Crystal & Symmetry & System & Functional & Remark & Result & expt. \\
\hline
Co2Zr3Mg & P4/mmm, No. 123 & - & HSE06 & - & density of electronic states g(E) within roughly 0.2 eV on either side of the Fermi level 0.524 states/eV per atom; spin polarisation in the vicinity of the Fermi level 6.87 %; largest single-site spin moment (m_max) 1.680 μB & - \\
Ir2PdSi2 & P4/mbm & (100) surface, 10.5 Å film & LDA & - & density of electronic states g(E) within roughly 0.2 eV on either side of the Fermi level 0.476 states/eV per atom & - \\
Mg3Y3Au2Cu & P-62m & (10-10) surface, 6.5 Å film & PBEsol & - & density of electronic states g(E) within roughly 0.2 eV on either side of the Fermi level 0.942 states/eV per atom & - \\
Ti2VSi2Ge & Cmmm & (100) surface, 10.6 Å film & r2SCAN+SOC & - & density of electronic states g(E) within roughly 0.2 eV on either side of the Fermi level 0.588 states/eV per atom & - \\
Rh2TbGe2 & I4/mmm, No. 139 & - & HSE06 & doubtful: the run may have ended in a false, metastable or unconverged electronic or spin state & density of electronic states g(E) within roughly 0.2 eV on either side of the Fermi level 1.003 states/eV per atom; spin polarisation in the vicinity of the Fermi level -69.53 %; largest single-site spin moment (m_max) 5.922 μB & ordered moment = 9.4 μB (for Tb) \\
Pd2PtTe6 & - & (11-20) slab, film thickness ca. 10 Å, Miller–Bravais indices {10-10} in the underlying hexagonal lattice & vdW-DF3-opt2 & - & density of electronic states g(E) within roughly 0.2 eV on either side of the Fermi level 0.376 states/eV per atom & - \\
CrCoP2 & P21/m, No. 11 & (010) slab, film thickness 10.7 Å & r²SCAN & - & density of electronic states g(E) within roughly 0.2 eV on either side of the Fermi level 0.502 states/eV per atom; spin polarisation in the vicinity of the Fermi level -17.70 %; largest single-site spin moment (m_max) 2.183 μB & - \\
WCo2Si2 & I4/mmm, No. 139 & (100) slab, film thickness 3.5 Å & HSE12s & - & density of electronic states g(E) within roughly 0.2 eV on either side of the Fermi level 0.410 states/eV per atom; spin polarisation in the vicinity of the Fermi level 24.24 %; largest single-site spin moment (m_max) 2.044 μB & - \\
Cu3Ni2Pt & Cm, No. 8 & (010) slab, film thickness 5.2 Å & vdW-DF-C09 & - & density of electronic states g(E) within roughly 0.2 eV on either side of the Fermi level 1.159 states/eV per atom; spin polarisation in the vicinity of the Fermi level -58.52 %; largest single-site spin moment (m_max) 0.617 μB & - \\
SrAu5Zn & - & (100) film, about 11 Å thick, with Ag for the outermost Au & r²SCAN & - & density of electronic states g(E) within roughly 0.2 eV on either side of the Fermi level 0.319 states/eV per atom & - \\
MgSc4PdCu2 & R-3m & - & r2SCAN+D3(BJ) & - & density of electronic states g(E) within roughly 0.2 eV on either side of the Fermi level 0.713 states/eV per atom & - \\
CePdCd & P-62m & - & MS-B86bl & - & density of electronic states g(E) within roughly 0.2 eV on either side of the Fermi level 1.737 states/eV per atom; spin polarisation in the vicinity of the Fermi level 57.19 %; largest single-site spin moment (m_max) 0.753 μB & - \\
Au3Ag & P63/mmc & (0001) surface, 7.2 Å film & r²SCAN & - & density of electronic states g(E) within roughly 0.2 eV on either side of the Fermi level 0.398 states/eV per atom & - \\
AlB2-type ScB2 & P6/mmm, No. 191 & (10-11) slab, film thickness 8.5 Å & PBEsol & - & density of electronic states g(E) within roughly 0.2 eV on either side of the Fermi level 0.329 states/eV per atom & - \\
ZnNiHfMg & F-43m, No. 216 & (110) slab, film thickness 4.4 Å & PBEsol & doubtful & density of electronic states g(E) within roughly 0.2 eV on either side of the Fermi level 0.783 states/eV per atom & - \\
CuAuTiHf & P4mm, No. 99 & (110) slab, film thickness 11.6 Å & HSE06 & - & density of electronic states g(E) within roughly 0.2 eV on either side of the Fermi level 0.509 states/eV per atom & - \\
RhV2C & R3m, No. 160 & (11-20) slab, film thickness 5.7 Å & r²SCAN & - & density of electronic states g(E) within roughly 0.2 eV on either side of the Fermi level 0.871 states/eV per atom & - \\
Pd3Cu & Pm-3m & (111) surface, 11.0 Å film & HISS & - & density of electronic states g(E) within roughly 0.2 eV on either side of the Fermi level 0.513 states/eV per atom & - \\
ZnCuMg4 & I422, No. 97 & (100) slab, film thickness 9.8 Å & r2SCAN+D3(BJ) & doubtful & density of electronic states g(E) within roughly 0.2 eV on either side of the Fermi level 0.459 states/eV per atom & - \\
Al3AuPt2Zr3 & P-62m, No. 189 & (10-10) slab, film thickness 5.9 Å & HSE12s & - & density of electronic states g(E) within roughly 0.2 eV on either side of the Fermi level 0.458 states/eV per atom & - \\
ThCr2Si2-type Co2SrSi2 & I4/mmm, No. 139 & (100) slab, film thickness 7.8 Å & BLYP & - & density of electronic states g(E) within roughly 0.2 eV on either side of the Fermi level 0.534 states/eV per atom & - \\
Zr2Y3CaN6 & C2/m, No. 12 & (100) slab, film thickness 21.3 Å & PBEsol & - & density of electronic states g(E) within roughly 0.2 eV on either side of the Fermi level 0.136 states/eV per atom & - \\
GaIrRuCr & - & (110) slab, ~10 Å thick & v2-sregTM & not the ground state & density of electronic states g(E) within roughly 0.2 eV on either side of the Fermi level 0.551 states/eV per atom; spin polarisation in the vicinity of the Fermi level 21.89 %; largest single-site spin moment (m_max) 2.372 μB & - \\
Zr2HfN & R-3m, No. 166 & (11-20) slab, film thickness 6.4 Å & r²SCAN & - & density of electronic states g(E) within roughly 0.2 eV on either side of the Fermi level 0.992 states/eV per atom & - \\
Cu3NiPt2 & C2/m, No. 12 & - & r2SCAN+rVV10 & - & density of electronic states g(E) within roughly 0.2 eV on either side of the Fermi level 0.549 states/eV per atom & - \\
Au4YLa & P4/mmm, No. 123 & - & PBEsol & - & density of electronic states g(E) within roughly 0.2 eV on either side of the Fermi level 0.461 states/eV per atom; GH 30.07 GPa; Young's modulus (Voigt–Reuss–Hill average) 82.09 GPa; c11 117.5 GPa; c12 82.84 GPa; c13 87.72 GPa & - \\
NiIrSrSb2 & - & (100) slab, ~11 Å thick, indexed on the ordered crystal's axes, outermost Ir replaced by Rh & TM & - & density of electronic states g(E) within roughly 0.2 eV on either side of the Fermi level 0.651 states/eV per atom & - \\
MoW2SiC4 & P3m1, No. 156 & - & LDA & - & density of electronic states g(E) within roughly 0.2 eV on either side of the Fermi level 0.500 states/eV per atom & - \\
AlRu3Sc2 & Cmmm, No. 65 & (100) slab, film thickness 4.3 Å & r²SCAN & - & density of electronic states g(E) within roughly 0.2 eV on either side of the Fermi level 1.258 states/eV per atom & - \\
Al2CuCo2 & I4/mmm, No. 139 & (110) slab, film thickness 6.0 Å & vdW-DF2 & - & density of electronic states g(E) within roughly 0.2 eV on either side of the Fermi level 0.809 states/eV per atom; spin polarisation in the vicinity of the Fermi level -45.22 %; largest single-site spin moment (m_max) 1.261 μB & - \\
CuPdLa2Ge2 & P-6m2, No. 187 & (11-20) slab, film thickness 4.3 Å & optB88-vdW & - & density of electronic states g(E) within roughly 0.2 eV on either side of the Fermi level 1.063 states/eV per atom & - \\
Zn2Au2Ti & Cmcm, No. 63 & (001) slab, film thickness 6.5 Å & r2SCAN+SOC & - & density of electronic states g(E) within roughly 0.2 eV on either side of the Fermi level 0.548 states/eV per atom & - \\